Simulation summary

formula & space group & theory & remark & mean distance d_avg of the 2 nearest atoms from the Tl site [angstrom] \\
\hline
TlCuO & Cmme & PBE & doubtful & 2.596 \\